{"compound": "TaMn2Co3 (010) surface", "space_group": "Cmmm", "system": "film thickness 18.5 Å", "method": "WC", "remark": "doubtful: it includes the strain energy of another functional's geometry", "surface energy per unit area [J m-2]": 2.72}
{"compound": "Ga5AlP6", "space_group": "Pmm2", "method": "r2SCAN+D3(BJ)-ATM", "calculated maximum bandgap in the neighbourhood of the Fermi energy [eV]": 1.850, "calculated electronic gap between occupied and empty levels [eV]": 1.850}